First-principles data

Within optB88-vdW, the (11-20) surface of rhombohedral Bi2ZrSr in R-3m, no. 166 (t_film = 8.6 Å) (remark: doubtful: it includes the strain energy of another functional's geometry) is found to have a surface energy σ of 0.77 J/m2.
Within DFT-PBEsol, a neutral Cd vacancy defect (Vac_Cd) (site 2 of 2) in monoclinic Al8Cd2PtNi in P2/m, no. 10 (cell size N_atoms = 24) is found to have a mean outward relaxation of the nearest neighbours around the defect of -0.298 Å and a greatest distance moved by any host atom of 0.541 Å.
rhombohedral Y3Au3SeS5 in R3, no. 146 was studied in PET-OMat-S (machine-learned potential), where its B0 equals 46 GPa.
Within revPBE, a substitutional K impurity at the Sr site (K_Sr) in tetragonal ZrHfSr2O6 in I4/m, no. 87 (sublattice concentration 1/8) (remark: doubtful: it includes the strain energy of another functional's geometry) is found to have an energy of substitution of 4.25 eV.
Within DFT-PBE, the (0 0 1) surface of cubic AlNb4Te8 in F-43m, no. 216 (t_film = 16.9 Å) is found to have a mean nearest-neighbor separation of 2.704 Å, a film thickness t from the outermost nuclear positions of 14.51 Å and a minimum distance between any two atoms of 2.653 Å.
Within PBE+D4, orthorhombic CaBaF2Cl2 in Imma, no. 74 is found to have an electron effective mass of 0.45 mₑ.
cubic AgCu3I4 in P-43m, no. 215 was studied in MACE-MPA-0 (machine-learned potential), where its B0 equals 35 GPa.
Within DFT-PBEsol, the (0 1 0) surface of monoclinic ordered AlAs0.25Sb0.75 in Cm, no. 8 (t_film = 10.7 Å) is found to have a surface energy σ of 0.64 J/m2.
Within DFT-PBEsol, the (010) surface of 1T'-TaTe2 in C2/m (7.2 Å film) is found to have a vacuum work function of 4.94 eV.
Within DFT (LDA), the (1 0 0) surface of orthorhombic ordered Si0.5Sn0.5 in Pmma, no. 51 (hydrogen-terminated film, 4.1 Å thick) is found to have a conduction band minimum below the vacuum level of 3.32 eV.
Within rigid-ion Morse (force field), MgZnSi2O6 in R3 is found to have a single-crystal elastic constant C44 of 63.73 GPa, a highest Gamma-point phonon wavenumber of the calculated cell of 920.5 cm^-1, a Poisson's ratio (Voigt–Reuss–Hill average) of 0.322, a longitudinal acoustic velocity (polycrystalline average) of 8.250 km s⁻¹, a polycrystalline transverse sound velocity of 4.229 km s⁻¹ and a Debye temperature ΘD from the average sound velocity of 674.0 K.
Within DFT-PBEsol, the (0 1 0) surface of orthorhombic TiZr2HfN2 in Amm2, no. 38 (t_film = 11.4 Å) is found to have a vacuum work function of 3.38 eV.
Within DFT (LDA), rhombohedral WS2 (remark: doubtful: it includes the strain energy of another functional's geometry) is found to have an enthalpy of formation of -1.04 eV per atom. When WS2 (C7, P63/mmc) is measured, the formation enthalpy is -259.4 kJ/mol (298.15 K).
Within DFT (LDA), the (1 1 1) surface of cubic Ti in Fm-3m, no. 225 (t_film = 19.0 Å) (remark: doubtful: it includes the strain energy of another functional's geometry) is found to have a surface energy σ of 2.04 J/m2. When Ti (P63/mmc) is measured, the mean surface energy is 1.7 J/m².
Within DFT-PBEsol, a substitutional S impurity at the Se site (S_Se) in rhombohedral InNaSe2 in R-3m, no. 166 (sublattice concentration 1/14) is found to have an energy of substitution of -0.19 eV.
Within WC, the (001) surface of ZrTiO4 in P2/c (12.7 Å film) is found to have a conduction band minimum below the vacuum level of 3.64 eV.
The (0 0 1) surface of 3C-Ag (t_film = 6.2 Å) was studied in DFT (LDA), where its vacuum work function equals 4.69 eV. In experiments on it, the work function is 4.64 eV (fcc, single crystal, (001) face).
Within DFT (LDA), BaSi2 in P6/mmm is found to have an enthalpy of formation of -0.43 eV per atom. Experimentally, BaSi2 (Pnma) has a formation enthalpy of -36.6 kcal/mol (298 K).
Within DFT-PBE, the (11-20) surface of rhombohedral InYP2 in R-3m, no. 166 (t_film = 8.0 Å) is found to have a conduction band minimum below the vacuum level of 3.87 eV.
Within DFT-PBE, AuCuSn2 in P-3m1 is found to have a single-crystal elastic constant C13 of 52.03 GPa, a single-crystal elastic constant C33 of 137.7 GPa and a single-crystal elastic constant C44 of 37.18 GPa.
Within DFT-PBEsol, monoclinic NbTa2C3 in C2/m, no. 12 is found to have an enthalpy of formation of -0.67 eV per atom.
monoclinic SeS2 in C2, no. 5 was studied in GW (G0W0@PBE), where its calculated band-gap energy equals 2.20 eV.
The (1 1 0) surface of chalcopyrite GaCuSe2 (t_film = 7.9 Å) was studied in PW91 (remark: doubtful: it includes the strain energy of another functional's geometry), where its surface energy σ equals 0.41 J/m2.
Within DFT-r2SCAN, a substitutional Sn impurity at the W site (Sn_W) in orthorhombic WHfO4 in Cmmm, no. 65 (sublattice concentration 1/4) (remark: doubtful) is found to have a density of states within about 0.4 eV of the Fermi energy of 0.412 states/eV per atom.
Within DFT (LDA), an atomically thin sheet of rhombohedral MoSeTe in R3m, no. 160 (N = 2 layers) (remark: doubtful) is found to have a valence band maximum below the vacuum level of 5.63 eV.
Within DFT-PBEsol, the (001) surface of K in Im-3m (13.0 Å film) is found to have a vacuum work function of 2.18 eV. As measured, K (bcc, Im-3m) has a work function of 2.3 eV (polycrystal, photoelectric).
A substitutional W impurity at the Mo site (W_Mo) (site 2 of 2) in tetragonal IrMo3 in P4_2/mmc, no. 131 (-1.2% (001) epitaxial strain, dopant fraction 1/24) was studied in DFT-PBEsol, where its density of states within about 0.4 eV of the Fermi energy equals 1.041 states/eV per atom.
Within DFT-PBEsol, the (0 1 0) surface of monoclinic IrCS4 in P2_1/c, no. 14 (t_film = 11.3 Å) is found to have a vacuum work function of 5.01 eV.
Within rev-vdW-DF2, a thin film exposing the (110) face of Cd2As2O7 (ca. 11 Å thick) is found to have a calculated band-gap energy of 1.95 eV.
Within DFT-PBEsol, Al3In3Ga2N8 in Cm is found to have a theoretical density of 5.628 g/cm^3, a mean nearest-neighbor separation of 1.941 Å, an a of 10.72 Å, a b-axis length of 6.563 Å, a c of 7.797 Å and a conventional unit-cell parameter β of 133.3 degrees.
Within DFT-PBEsol, a neutral Sb vacancy (site 1 of 5) in InGa4Sb5 in Cm (30-atom cell, from the pure elements) (remark: doubtful) is found to have a defect formation enthalpy ΔHf of 2.61 eV.
The (11-20) surface of GeSi4C in P3m1 (7.2 Å film) was studied in MS2, where its calculated band-gap energy equals 0.00 eV.